At the rev-vdW-DF2 level, Al(Me-amd)Cl adsorbed on Al-terminated Ni2Al3(10-11) (Me-amd: N,N'-dimethylacetamidinate) shows an internal C-C bond length of the adsorbate of 1.52 angstrom and a d(Al–Cl) in the adsorbate of 2.15 angstrom.